A nanosheet of PbSe (lead selenide) (-1% in-plane biaxial strain) was studied in PBEsol, where its IP equals 4.28 eV.

Within PBEsol, a nanosheet of HfS2 (hafnium disulfide) is found to have an IP of 6.31 eV.

A sheet of In6Te3SeS2 was studied in r2SCAN (remark: doubtful), where its IP equals 5.86 eV.

A nanosheet of Sb2Te3 (antimony telluride) (+1.5% in-plane biaxial strain) was studied in PBEsol, where its IP equals 5.04 eV.

Within PBEsol, a sheet of Zn2PBr (-0.75% uniaxial strain along a shortest lattice vector) (remark: doubtful) is found to have an IP of 4.23 eV.

Within LDA, a nanosheet of GeSb2Se2Te2 (remark: doubtful) is found to have an IP of 4.59 eV.

Within TPSS, a nanosheet of La2GeBr2 (+1.6% in-plane biaxial strain) is found to have an IP of 4.71 eV.

Within revPBE, a nanosheet of ZrMo2O8 (zirconium molybdate) is found to have an IP of 8.71 eV.

Within r2SCAN, a nanosheet of InCl3 (indium(III) chloride) is found to have an IP of 8.57 eV.

A nanosheet of CaCdCl4 (-1.5% in-plane uniaxial strain perpendicular to the shortest lattice vector) was studied in HSE06, where its IP equals 9.03 eV.

Within BLYP, a nanosheet of HfZr2Se6 is found to have an IP of 5.19 eV.

Within PBEsol, a sheet of LaOCl is found to have an IP of 7.14 eV.

A nanosheet of WSe2 (tungsten diselenide) was studied in HSE06@PBE, where its IP equals 5.24 eV.

A nanosheet of SnSSe was studied in PBEsol (remark: doubtful), where its IP equals 5.57 eV.

Within PBE, a nanosheet of CrPS4 (chromium thiophosphate) (-0.5% in-plane biaxial strain) is found to have an IP of 5.76 eV.

A nanosheet of PbO (lead(II) oxide) (uniaxial strain of +2% parallel to the shortest primitive vector) was studied in PBE0@PBE, where its IP equals 6.13 eV.

A sheet of ZrTiSeS3O2 (+2% biaxial strain in its plane) was studied in PBEsol (remark: doubtful), where its IP equals 5.44 eV.

Within HSE06@PBE, a sheet of AlIn4GaTe3Se3 (-0.75% biaxial strain in its plane) (remark: doubtful) is found to have an IP of 5.90 eV.

A nanosheet of PbI2 (lead iodide) was studied in LDA, where its IP equals 6.37 eV.

Within HSE06, a nanosheet of WSSe (remark: doubtful) is found to have an IP of 6.16 eV.

Within PBE+D3(BJ), a nanosheet of MgCdCl4 is found to have an IP of 8.16 eV.

Within HSE06, a nanosheet of Bi4S3Te3 (remark: doubtful) is found to have an IP of 5.70 eV.

A nanosheet of HfTiAs2Br2 (+4% in-plane biaxial strain) was studied in LDA (remark: doubtful), where its IP equals 5.84 eV.

Within LDA, a nanosheet of InGa5Te6 (-1.2% in-plane biaxial strain) is found to have an IP of 4.97 eV.

A sheet of SnGeSb4Te8 (+2% uniaxial strain along a shortest lattice vector, other dimensions held) was studied in rev-vdW-DF2, where its IP equals 4.88 eV.

A nanosheet of Sb2S3 (antimony trisulfide) (+0.5% in-plane biaxial strain) was studied in HSE06, where its IP equals 6.13 eV.

A sheet of InSbSeTe2 (on the lattice of BiSbSeTe2) was studied in HSE03 (remark: doubtful), where its IP equals 5.36 eV.

Within PBE, a nanosheet of InTeI (uniaxial strain of +3% parallel to the shortest primitive vector) is found to have an IP of 6.23 eV.

A nanosheet of MgI2 (magnesium iodide) (+0.8% in-plane uniaxial strain perpendicular to the shortest lattice vector) was studied in HSE06@PBE, where its IP equals 6.94 eV.

A nanosheet of MgZnPI (+3% in-plane uniaxial strain perpendicular to the shortest lattice vector) was studied in PW91 (remark: doubtful), where its IP equals 3.12 eV.

Within HSE06@PBE, a sheet of BiSbTe3 is found to have an IP of 5.24 eV.

Within HSE06@PBE, a nanosheet of HgI2 (mercuric iodide) is found to have an IP of 6.82 eV.